DFT results

amorphous In-Ga-Zn-O (In:Ga:Zn = 1:4:1), O atom (neighbours Ga at 1.83 Å (which has 4 O), Zn at 1.95 Å (4 O), Ga at 1.96 Å (3 O); 2.96 Å from the defect) at an O vacancy with one H 2.0 Å away (charge -1; as H on metal; the missing O was bonded to 1 In and 2 Ga; the metals nearest to the vacant site are Ga at 1.5 Å, In at 1.6 Å, Ga at 2.3 Å, Ga at 3.3 Å and Zn at 3.6 Å) | r2SCAN (remark: not checked against measurements; a learned potential made the glass; metals trap two of the electrons, and in HSE06 such forms are almost never as stable as charge +1; without the cell's charged background, about 0.2 eV higher per unit of positive charge; with the core hole its sign may differ) | O 1s binding energy shift in the initial-state approximation, relative to the O mean in the pristine film: 0.41 eV | ΔEB(O 1s, initial state) with respect to the same site in the defect-free cell: -0.34 eV
SiCl on the Si-precovered (14.5 atoms nm⁻²), Si-terminated tetragonal WSi2(112) surface, periodic surface cell of 1.24 square nanometres | rev-vdW-DF2 (remark: this method missed its lab check on clean surfaces; the surface itself rearranges; the layer rearranges into a lower form than its reference; the search may have missed a lower arrangement of the layer) | formation energy (gas-phase references: SiH4, HCl, H2): -1.53 eV | adsorption energy difference from the bare surface (positive if weaker): -0.41 eV
ordered Hf0.5Zr0.5O2 (space group Pc, No. 7), N–Y defect pair (N(O)–Y(Zr)), polar orthorhombic phase, Hf and Zr in alternate (001) planes, charge +3, spin 1/2, on the O site with 1 Hf and 2 Zr at a mean 2.11 Å, about C1 symmetry, nucleus: N with 2 O at 1.33 to 1.35 Å, 2 Hf at 2.25 to 2.72 Å and 1 Y at 2.35 Å, part of the defect and with the most spin | HSE06 | ¹⁴N Fermi contact hyperfine constant: 30.7 MHz | dipolar hyperfine coupling T of ¹⁴N (A∥ = A_iso + 2T): 34.3 MHz | ¹⁴N NQCC: 4.82 MHz | asymmetry parameter of the electric-field-gradient (EFG) tensor: 0.34 | Voronoi spin population of the atom: 0.546 electrons | s contribution to the site's PAW-sphere spin magnetisation: 0.017 electrons
Si–H oxidation in Si(SiH3)3–H (Si cluster model) by H2O2(aq), 1 additional explicit water molecule(s), etchant 1 mol/L, stepwise oxidation | LC-ωPBE-D3(BJ)/SMD//B3LYP-D4 (remark: this method missed its lab check; the change with temperature is unreliable) | log10 of the reaction rate per bond in 1/s from the Eyring equation at 80 °C with 1 M etchant: -14.8
transition state of the gas-phase ligand exchange Ni(acac)2 + AlH(CH3)2 → NiH(acac) + Al(acac)(CH3)2, triplet path, step 2 of 2; acac: acetylacetonate | ωB97X-D3(BJ) | r(Ni–O) of the scissile bond: 2.07 Å | Mayer bond order of the Ni–O bond broken in the reaction: 0.26 | r(Al–H) of the scissile bond: 1.71 Å | Mayer bond order of the Al–H bond broken in the reaction: 0.51 | r(Ni–H) for the bond made in the reaction: 1.70 Å | Mayer bond index of the Ni-H bond that the reaction creates: 0.47
bare Ni(111) substrate, ordered monolayer of the phosphonic acid C7H9O3P (R-PO(OH)2 → RPO3H* + ½ H2, R = benzyl), 3.85 × 10¹⁴ molecules/cm², 2 per cell | rev-vdW-DF2 (remark: this kind of calculation missed its lab check) | monolayer height, measured from the uncoated surface's highest atom to the molecules' highest atom with H omitted: 7.2 Å
(101) face of alpha-cristobalite SiO2 carrying 4.9 hydroxyls per square nanometre as single silanols, C atom (in a molecule with no bond to the surface; bonded to 3 H and C) of intact adsorbed HNEtMe, coverage = 0.61/nm2 | r2SCAN+rVV10 (remark: at best metastable, as a reacted form is lower) | bond length d(C-H): 1.09 Å | internuclear distance of the carbon-carbon bond: 1.51 Å | height z (z = 0 at the top heavy atom of the adsorbate-free surface): 1.2 Å
oxygen vacancy in amorphous In–Ga–Zn–O (In:Ga:Zn = 4:1:1), EF = E_CBM, μ = ½E(O2) | HSE06 (relaxed in HSE06) (remark: a learned potential made the glass; not checked against measurements) | standard deviation across samples of the minimum formation energy plus long-range diffusion barrier, charge +2: 0.27 eV